- TaNiCo (space group P63/mmc): HSE06 (remark: doubtful: a missing or small moment may come from starting with too little spin, or none) formation energy 0.06 eV/atom
- Cu2CdGeS2Se2 (space group Fmm2), under biaxial strain of -2.4% in the (001) plane: HSE06 theoretical band gap 1.30 eV
- NiAgIn (space group Imma): TM density of states within about 0.2 eV of the Fermi level 0.472 states/eV per atom
- LiNa2BN2 (space group I4/mmm): PET-OMAD-S (machine-learned potential) volume 13.4 Å³/atom